DFT results

Q: What does PBE+D3(BJ) give for a 2D sheet of monoclinic As2Sb2Se3Te3 in Cm (1-layer)?
A: The energy of cleavage is 0.63 J m⁻².